Q: What does HISS give for an O vacancy decorated with two H atoms in amorphous InGaZnO4 quenched at 270 K/ps (avg. over sites) (remark: a learned potential made the glass; not checked against measurements)?
A: The (2+/0) defect level below the bottom of the conduction band is -0.15 eV and the (+2/0) charge transition level below the conduction band minimum, after any downhill hop in each charge state is -0.05 eV.

Q: What does HISS give for a-In-Zn-O (In:Zn = 1:5) containing an O_i defect (at a site where it rests at charge 0 as a peroxide ion, with O bonded to In at 2.16 Å, In at 2.21 Å, and O bonded to Zn at 1.97 Å, Zn at 2.00 Å) (remark: a learned potential made the glass; not checked against measurements, and a related check on crystals missed; a single hole may be bound too weakly; one site in one model; a lower form of another sort isn't counted)?
A: The (0/1-) defect level below the bottom of the conduction band is 0.89 eV, the (1-/2-) defect level below the bottom of the conduction band is 1.51 eV, the (0/1-) defect level above the top of the valence band is 1.97 eV and the (1-/2-) defect level above the top of the valence band is 1.35 eV.

Q: What does r2SCAN+rVV10 + spin-orbit coupling give for Al_BV_N in an unsupported honeycomb BN monolayer (h-BN) (remark: the conduction band edge is a weakly bound state; such values missed their lab check)?
A: The (1+/0) defect level below the bottom of the conduction band is 4.04 eV and the (0/1-) defect level below the bottom of the conduction band is 1.36 eV.

Q: What does HSE06 hybrid DFT give for a-In-Ga-O (In:Ga = 2:1) containing an O_i defect (peroxo site, q = 0 geometry: d(O–Ga) = 1.86 Å, d(O–In) = 2.17 Å, d(O′–In) = 2.22 and 2.52 Å) (remark: a learned potential made the glass; not checked against measurements, and a related check on crystals missed; the RPA puts such levels lower in energy; one site in one model; includes a lasting rearrangement of the glass)?
A: The (0/2-) defect level below the bottom of the conduction band is 0.98 eV.

Task: estimate the HSE06 (relaxed in HSE06) result for an interstitial O2 molecule in amorphous In-Ga oxide (In:Ga = 1:2) (mean over sites beside voids) (remark: a learned potential made the glass; not checked against measurements, and a related check on crystals missed).
Answer: (0/2-) defect level below the bottom of the conduction band 0.83 eV, (0/1-) defect level below the bottom of the conduction band 0.99 eV and (1-/2-) defect level below the bottom of the conduction band 0.67 eV

Q: What does DD-PBE0 give for Cl_O in amorphous In-Ga-Zn-O (In:Ga:Zn = 5:1:3) (on the oxygen site formerly bound to zinc at 1.99 and 2.12 Å and to indium at 2.08 and 2.19 Å) (remark: a learned potential made the glass; not checked against measurements; one site in one model; may include the glass's own relaxation; includes a lasting rearrangement of the glass)?
A: The (1+/1-) defect level below the bottom of the conduction band is -0.89 eV.

Task: estimate the DD-PBE0 result for N_O in amorphous In-Ga-Zn-O (In:Ga:Zn = 1:2:1) (first coordination shell of the O site before defect formation: Ga 1.88 Å, Zn 2.03 Å, Zn 2.12 Å, In 2.32 Å) (remark: a learned potential made the glass; not checked against measurements, and a related check on crystals missed; a single hole may be bound too weakly; one site in one model).
Answer: (1+/0) defect level below the bottom of the conduction band 1.66 eV, (0/1-) defect level below the bottom of the conduction band 2.07 eV, (1+/0) defect level above the top of the valence band 2.14 eV and (0/1-) defect level above the top of the valence band 1.73 eV

Task: estimate the r2SCAN meta-GGA result for N_O in amorphous In-Ga-Zn-O (In:Ga:Zn = 2:3:1) (on a host O site, original nearest neighbours Ga (1.85 Å), Ga (2.02 Å) and In (2.09 Å)) (remark: a learned potential made the glass; not checked against measurements, and a related check on crystals missed; the RPA puts such levels lower in energy; one site in one model; includes a lasting rearrangement of the glass).
Answer: (1+/1-) defect level below the bottom of the conduction band 0.40 eV